[r2SCAN ΔSCF on r2SCAN+rVV10 geometries] bare (001) surface of C54-TiSi₂, surface Ti atom (bonded to H and 8 Si, and to C and Mg of the adsorbate; level with the adsorbate-free surface's top heavy atom) beside intact adsorbed MgCp2, coverage 0.64 × 10¹⁴ cm⁻² (remark: its lab check passed, but had no case like this; the thin slab distorts; the surface is metastable, as it has a lower form; partly dissociated, with a bond stretched by over 18%): Ti 2p3/2 CLS relative to the substrate component = 0.62 eV, Ti 2p3/2 XPS shift due to initial-state effects, measured from the substrate's own peak = 0.99 eV, final-state contribution to the Ti 2p3/2 core-level shift relative to the substrate peak = -0.37 eV
[RPBE ΔSCF on r2SCAN+rVV10 geometries] bare TiN(100), surface Ti atom (bonded to 5 N; 0.2 Å below the surface's top heavy atom; one of 13 alike) (remark: its lab check passed, but had no case like this): Ti 2p3/2 CLS relative to the substrate component = 0.04 eV